DFT results

Calculations on a (110)-oriented AlRhCo$_{2}$ surface (Pmmm, orthorhombic) (6.3 Å thick layer) with DFT-LDA yield a net moment of 0.8 μB per atom.